Calculated properties

Compound & Symmetry & Case & Theory & Remark & Result \\
\hline
Fe$_8$Ir & I4/mmm & - & PET-OMat-S (machine-learned potential) & - & bulk modulus 143 GPa \\
Ti$_2$CSb & R$\bar{3}$m & $\mathrm{Va_{Ti}}^{0}$, supercell size: 28 atoms & r²SCAN & - & average nearest-neighbor outward relaxation at the defect site 0.117 angstrom; maximum host-atom displacement Δr$_{max}$ 0.120 angstrom \\
PtNiZn$_3$ & C2/c & (110) surface, 8.2 Å thick film & LDA & doubtful: it includes the strain energy of another functional's geometry & γ$_{surf}$ 1.7 J/m2 \\
CuB4O7 & Cmcm & Ge substituting for B (site 2 of 2), 1 in 16 & DD-RSH-CAM & - & calculated ε(lowest unoccupied) − ε(highest occupied) 4.512 eV; net μ$_{spin}$ per cell 3 μB; largest single-site spin moment (m$_{max}$) 0.902 μB \\
MgZrPdCu & F$\bar{4}$3m & $\mathrm{Va_{Zr}}^{0}$, supercell size: 32 atoms & r²SCAN+SOC & - & electronic DOS in a window of about ±0.4 eV centered on the Fermi energy 0.610 states/eV per atom \\
TaWV$_2$S$_8$ & P$\bar{6}$m2 & $\mathrm{P_{S}}$ (site 4 of 4), 1 of 24 replaced & LDA & - & electronic DOS in a window of about ±0.4 eV centered on the Fermi energy 0.588 states/eV per atom; spin polarization near E$_F$ -5.22 %; net μ$_{spin}$ per cell 3.297 μB; largest single-site spin moment (m$_{max}$) 0.580 μB \\
Ru$_3$PtAl$_4$ & R$\bar{3}$m & $\mathrm{Ru_{Al}}^{0}$ (8-fold site), 32-atom supercell, referenced to the pure elements & PBEsol & - & defect formation energy 3.0 eV \\
KRbLi2Te2 & P4mm & - & LDA & - & m$_e$* 0.23 m0 \\
CuZnGaSe$_3$ & Cm & (010) surface, 7.9 Å thick film & r²SCAN & - & calculated E$_g$ 1.6 eV \\
Ru$_3$Co$_2$Ni$_2$ & Cm & (010) surface, 5.1 Å thick film & HSE06 & doubtful: it includes the strain energy of another functional's geometry & γ$_{surf}$ 2.3 J/m2 \\
Cd$_4$ZnSeTe$_4$ & R3m & (11$\bar{2}$0) surface, 6.7 Å thick film & r²SCAN & - & IP 5.6 eV \\
CaPt2AuO6 & C2/m & N substituting for O (3-fold site), 1 in 18 & SevenNet-0 (machine-learned potential) & - & substitutional energy 3.0 eV \\
Cd$_4$HgSe$_5$ & R3m & (11$\bar{2}$0) surface, 6.5 Å thick film & PBEsol & - & IP 5.5 eV \\
LiLuS2 & R-3m & neutral O interstitial, 28-atom cell & r²SCAN & - & calculated widest DOS gap near the Fermi level E$_F$ 2.434 eV; calculated ε(lowest unoccupied) − ε(highest occupied) 2.434 eV \\
marcasite-type OsTe$_2$ & - & (010) surface, 9.6 Å thick film & N12 & - & vacuum work function 4.4 eV \\
HfRhCuAl & F$\bar{4}$3m & (110) surface, 4.4 Å thick film & r²SCAN & - & electronic DOS in a window of about ±0.2 eV centered on the Fermi energy 0.959 states/eV per atom \\